initially bare amorphous InGaZnO4, after replacing 1.7 O per nm² by 2 Br each, removal of one surface atom as ZnBr2(g), 1.16 nm² cell
functional: r²SCAN+rVV10
remark: not checked against measurements; an upper bound; one patch of a glass that a learned potential made
energy required for removal at the least strongly held site found, any ligands being taken from the surface: 3.32 eV

perovskite-phase SrTiO₃ with Sn occupying 3 of the Ti sites in 8 formula units, one quasi-random cell, stress-free, space group P1, pseudocubic axes a ≤ b ≤ c
functional: LDA
remark: the same calculation in PBEsol on the r2SCAN+rVV10 structure missed its lab check
optical dielectric constant ε_opt (E ∥ a): 5.36
bb component of the electronic dielectric tensor: 5.36
clamped-ion dielectric constant in the c direction: 5.25

Si₃N₄/Si(001) interface, Si atom (bonded to 1 H at 1.50 Å and 3 Si at 2.36 to 2.40 Å; bonded to the added H; 2.4 Å into the Si from the interface) at a Si vacancy with added 2 H (charge +1; spin moment 1 μB; 3.8 Å into the Si from the interface) in a stack
functional: PBEsol ΔSCF on HSE06 geometries
remark: atoms' shifts narrowly missed their lab check; one small model of the interface; the mean of any spin-split line; the frozen core made Si's shifts 12% too large in test molecules
Si 2p core-level shift (CLS) referenced to the same atom in the defect-free cell: 0.29 eV

amorphous In-Ga-Zn oxide (In:Ga:Zn = 2:2:1), O atom (neighbours Zn at 1.97 Å (which has 4 O), In at 2.10 Å (5 O), In at 2.15 Å (5 O), In at 2.55 Å (6 O); 3.25 Å from the defect) at interstitial H (charge -1; as H on metal; nearest metals Ga at 1.6 Å, In at 2.7 Å, Zn at 2.8 Å, In at 3.1 Å and Ga at 3.5 Å)
functional: HSE06 on r²SCAN geometries
remark: such values missed their lab check; a learned potential made the glass; usually not the lowest form at this charge; includes a lasting rearrangement of the glass
¹⁷O C_Q: 3.50 MHz
electric field gradient asymmetry parameter: 0.56

wurtzite ZnO (space group P63mc), C on O's site, neutral, 2 unpaired electrons, 1e20 defects/cm³, averaged over directions
functional: PBEsol (partly with r²SCAN force constants) + T-matrix and Boltzmann transport
remark: the same calculation in r2SCAN missed its lab check; leaves out scattering by the defect's spin or reorientation; the change in the bonds probably reaches beyond the atoms calculated; from a small supercell, whose images affect the defect strongly
relative decrease in lattice thermal conductivity κL at 300 K: 20 %
excess thermal resistivity at 300 K: 5.5 m K/kW

Fd-3m Ge_(1−x)In_x with x = 0.463% (2.0×10²⁰ substitutional In atoms per cm³), periodic array of neutral dopants, at the undoped r2SCAN lattice, no spin-orbit coupling, conduction band edge taken at L
functional: r2SCAN
remark: the same calculation in HSE06 missed its lab check; the band edge that is followed isn't the host's outermost in this method
calculated band gap change of the undoped host at the same hole concentration in a jellium background: 0.002 eV

non-crystalline Ga-Zn oxide of metal composition Ga:Zn = 1:2, Ga atom (neighbours O at 1.89, 1.93 and 2.00 Å; nearest metal Zn at 3.09 Å; 2.67 Å from the defect) with the most spin in its sphere at an O vacancy holding one H (charge 0; as H on metal; the missing O was bonded to 1 Ga and 3 Zn; nearest metals Zn at 1.7 Å, Zn at 1.9 Å, Zn at 2.3 Å, Ga at 2.7 Å and Zn at 3.3 Å)
functional: LAK on r²SCAN geometries
remark: a learned potential made the glass; this form is never the stable one in HSE06
site-projected s spin magnetisation (PAW sphere): 0.117 electrons
np↑ − np↓ within the atomic PAW sphere: 0.058 electrons
on-site d spin population (PAW sphere): 0.010 electrons

OH-terminated m-HfO₂(-111) (terminal OH: 2.3 nm⁻², bridging OH: 2.3 nm⁻²), surface Hf atom (bonded to 6 O, and to F of the adsorbate; 1.9 Å below the adsorbate-free surface's top heavy atom) beside intact adsorbed SF6, coverage 0.76 per nm²
functional: r²SCAN on r²SCAN+rVV10 geometries
ground-state q_Bader(Hf): 2.63 e
Bader charge of Hf with the core hole (hole charge included): 2.78 e

clean (110) surface of tungsten, reaction AlMe2(OiPr) → AlC4H10O* + CH3* (AlMe2(OiPr) = isopropoxodimethylaluminium) at a full inhibitor layer of acetylacetone (enol) (bound by Hacac → C5H7O2* + ½ H2; 2.7 per nm²), 1.48 nm² cell
functional: r²SCAN+rVV10
remark: not checked against measurements
reaction energy from the separated reactants to the adsorbed products: -0.31 eV

amorphous SiO₂ surface with an OH density of 4.1 nm⁻², reaction O-Si(nPr)(OMe)2* + H2O → O-Si(nPr)(OH)(OMe)* + MeOH (co-reactant's ligand exchange; following O-H* + Si(nPr)(OMe)3 → O-Si(nPr)(OMe)2* + MeOH; the grafted Si is bonded to one O of the surface), 1.45 nm² cell
functional: transition-state theory on rev-vdW-DF2//r²SCAN+rVV10
remark: r2SCAN+rVV10 missed its lab check on barriers; one patch of a glass that a learned potential made
log10 r (r in s⁻¹ per free site), from the gas phase at 1 Torr and 100 °C: -7.8
log10 r (r in s⁻¹ per free site), from the gas phase at 1 Torr and 200 °C: -5.9
log10 r (r in s⁻¹ per free site), from the gas phase at 1 Torr and 300 °C: -4.7
log10 r (r in s⁻¹ per free site), from the gas phase at 1 Torr and 400 °C: -3.8
log10 of the rate constant in s⁻¹ from the adsorbed state at 100 °C: -0.5
log10 of the rate constant in s⁻¹ from the adsorbed state at 200 °C: 2.0

Ru₂Si (space group Pnma, no. 62)
functional: RPBE on rescaled r²SCAN geometries
remark: not checked against measurements
bulk ballistic conductance per unit area along [100] at 300 K: 0.500 ×10¹⁵ S/m²

gas-phase ion-pair formation e⁻ + HfPhCl3 → HfPhCl2⁺ (rearranged) + Cl⁻ + e⁻
functional: r²SCAN-D4//ωB97X-D3(BJ)
remark: not checked against measurements
reaction threshold energy from thermochemistry at 0 K: 8.42 eV